Crystal & System & Method & Remark & Result \\
\hline
gaseous Co(C2H4)2 & name: bis(ethylene)cobalt & B2GP-PLYP-D3(BJ)//ωB97X-D3(BJ) & not checked against measurements; spin-contaminated & adiabatic electron affinity EA_ad 0.74 eV; vertical detachment energy of the anion 0.90 eV \\
gaseous MgH2 & name: magnesium dihydride & r2SCAN-D4//ωB97X-D3(BJ) & not checked against measurements; the ion is at best metastable & adiabatic electron affinity EA_ad 0.27 eV; vertical detachment energy of the anion 0.74 eV \\
gaseous BiI & name: bismuth monoiodide & CCSD(T)//ωB97X-D3(BJ) & not checked against measurements; a ground state's spin is unsure & adiabatic electron affinity EA_ad 1.76 eV \\
gaseous nBu & name: butyl radical & CCSD(T)//ωB97X-D3(BJ) & the ion is at best metastable & adiabatic electron affinity EA_ad 0.01 eV \\
gaseous Al(iPr)Cl2 & name: dichloro(isopropyl)aluminium & B2GP-PLYP-D3(BJ)//ωB97X-D3(BJ) & not checked against measurements & adiabatic electron affinity EA_ad 0.87 eV; vertical detachment energy of the anion 1.91 eV \\
gaseous InMe2(Me-amd) & name: (N,N'-dimethylacetamidinato)dimethylindium & PBE0-D3(BJ)//ωB97X-D3(BJ) & not checked against measurements; the ion is at best metastable & adiabatic EA with rearrangement of the anion -0.35 eV; anion vertical detachment energy (after anion rearrangement) 1.75 eV \\
gaseous SiCl(OtBu) & name: (tert-butoxo)chlorosilicon & ωB97M-V//ωB97X-D3(BJ) & not checked against measurements & adiabatic electron affinity EA_ad 0.30 eV \\
gaseous Si(NMe2) & name: (dimethylamido)silicon & PBE0-D3(BJ)//ωB97X-D3(BJ) & not checked against measurements; a ground state's spin is unsure & adiabatic electron affinity EA_ad 0.23 eV; vertical detachment energy of the anion 0.41 eV \\
gaseous CoMe & name: methylcobalt & B2GP-PLYP-D3(BJ)//ωB97X-D3(BJ) & not checked against measurements; spin-contaminated; an electronic state is unsure; a ground state's spin is unsure & adiabatic electron affinity EA_ad 0.73 eV \\
gaseous Ta(SiH3)F3 & name: trifluoro(silyl)tantalum & ωB97M-V//ωB97X-D3(BJ) & not checked against measurements & adiabatic electron affinity EA_ad 1.50 eV \\
gaseous GaMe2(NH2) & name: amidodimethylgallium & ωB97M-V//ωB97X-D3(BJ) & not checked against measurements; the ion is at best metastable & adiabatic electron affinity EA_ad -0.35 eV; vertical detachment energy of the anion 0.40 eV \\
gaseous ZrMeCl2 & name: dichloro(methyl)zirconium & CCSD(T)//ωB97X-D3(BJ) & not checked against measurements; a ground state's spin is unsure & adiabatic electron affinity EA_ad 1.19 eV; vertical detachment energy of the anion 1.24 eV \\
gaseous Si(nPr)F3 & name: trifluoro(propyl)silane & ωB97M-V//ωB97X-D3(BJ) & the ion is at best metastable; a dipole-bound anion wouldn't show in this basis & adiabatic electron affinity EA_ad -0.91 eV \\
gaseous Si(allyl)(OMe)2 & name: (allyl)dimethoxosilicon & ωB97M-V//ωB97X-D3(BJ) & not checked against measurements & adiabatic EA with rearrangement of the anion 1.21 eV \\
gaseous SiHMeCl & name: chlorohydrido(methyl)silicon & B2GP-PLYP-D3(BJ)//ωB97X-D3(BJ) & - & adiabatic electron affinity EA_ad 1.54 eV \\
gaseous CF3I & name: trifluoroiodomethane & PBE0-D3(BJ)//ωB97X-D3(BJ) & not checked against measurements & adiabatic electron affinity EA_ad 1.28 eV; vertical detachment energy of the anion 2.82 eV \\
gaseous Hf(MeCp) & name: (methylcyclopentadienyl)hafnium & r2SCAN-D4//ωB97X-D3(BJ) & not checked against measurements; a ground state's spin is unsure; more diffuse functions might bind the anion more & adiabatic electron affinity EA_ad 0.51 eV; vertical detachment energy of the anion 0.48 eV \\
gaseous SnCl3(OMe2) & name: trichloro(dimethyl ether)tin & ωB97M-V//ωB97X-D3(BJ) & not checked against measurements & EA_ad (anion is a loosely bound fragment complex) 3.89 eV \\
gaseous IrH2 & name: iridium dihydride & r2SCAN-D4//ωB97X-D3(BJ) & not checked against measurements; a ground state's spin is unsure & adiabatic electron affinity EA_ad 0.91 eV; vertical detachment energy of the anion 0.90 eV \\
gaseous BH(NMe2) & name: (dimethylamido)hydridoboron & B2GP-PLYP-D3(BJ)//ωB97X-D3(BJ) & not checked against measurements; the ion is at best metastable & adiabatic electron affinity EA_ad -0.22 eV; vertical detachment energy of the anion 0.03 eV \\
gaseous Rh(MeCp)(C2H4)2 & name: bis(ethylene)(methylcyclopentadienyl)rhodium & ωB97M-V//ωB97X-D3(BJ) & not checked against measurements; the ion is at best metastable & adiabatic electron affinity EA_ad -0.16 eV; vertical detachment energy of the anion 0.51 eV \\
gaseous Sr(C5Me5)2 & name: bis(pentamethylcyclopentadienyl)strontium & B2GP-PLYP-D3(BJ)//ωB97X-D3(BJ) & not checked against measurements; more diffuse functions might bind the anion more & adiabatic electron affinity EA_ad 0.25 eV; vertical detachment energy of the anion 0.32 eV \\
gaseous Hf(NMe2)2 & name: bis(dimethylamido)hafnium & r2SCAN-D4//ωB97X-D3(BJ) & not checked against measurements; more diffuse functions might bind the anion more; the ion is at best metastable & adiabatic electron affinity EA_ad 0.25 eV; vertical detachment energy of the anion 0.26 eV \\
gaseous Mn(CO)4 & name: tetracarbonylmanganese & PBE0-D3(BJ)//ωB97X-D3(BJ) & not checked against measurements; the double hybrid and the other functionals disagree; a ground state's spin is unsure & adiabatic electron affinity EA_ad 2.16 eV \\
gaseous TiHF & name: fluorohydridotitanium & r2SCAN-D4//ωB97X-D3(BJ) & not checked against measurements; a ground state's spin is unsure & adiabatic electron affinity EA_ad 0.65 eV; vertical detachment energy of the anion 0.69 eV \\
gaseous Li(allyl) & name: (allyl)lithium & PBE0-D3(BJ)//ωB97X-D3(BJ) & not checked against measurements; more diffuse functions might bind the anion more & adiabatic electron affinity EA_ad 0.27 eV; vertical detachment energy of the anion 0.29 eV \\
gaseous BCl2(NHMe) & name: dichloro(methylamino)borane & B2GP-PLYP-D3(BJ)//ωB97X-D3(BJ) & not checked against measurements; the ion is at best metastable; a dipole-bound anion wouldn't show in this basis & adiabatic electron affinity EA_ad -0.70 eV \\
gaseous Al(OAc)3 & name: tris(acetato)aluminium & B2GP-PLYP-D3(BJ)//ωB97X-D3(BJ) & not checked against measurements; the ion is at best metastable & adiabatic EA with rearrangement of the anion -0.47 eV; anion vertical detachment energy (after anion rearrangement) 2.16 eV \\
gaseous AlMe2(OEt) & name: ethoxodimethylaluminium & PBE0-D3(BJ)//ωB97X-D3(BJ) & not checked against measurements; the ion is at best metastable & adiabatic electron affinity EA_ad 0.01 eV; vertical detachment energy of the anion 0.79 eV \\
gaseous GaBr2(C2H4) & name: dibromo(ethylene)gallium & ωB97M-V//ωB97X-D3(BJ) & not checked against measurements & EA_ad (anion is a loosely bound fragment complex) 2.96 eV \\
gaseous Al(nBu)Cl2 & name: butyldichloroaluminium & B2GP-PLYP-D3(BJ)//ωB97X-D3(BJ) & not checked against measurements & adiabatic electron affinity EA_ad 0.77 eV; vertical detachment energy of the anion 1.89 eV \\
gaseous NiOI & name: iodooxonickel & ωB97M-V//ωB97X-D3(BJ) & not checked against measurements & adiabatic electron affinity EA_ad 3.42 eV \\